GaInTe₅(100) surface [#82], film 7.9 angstroms in thickness
functional: HSE06@PBE
ionisation energy: 5.71 eV

α-Ge(001) surface, 8.5 Å thick hydrogen-passivated film
functional: DFT (PBEsol)
ionisation energy: 4.80 eV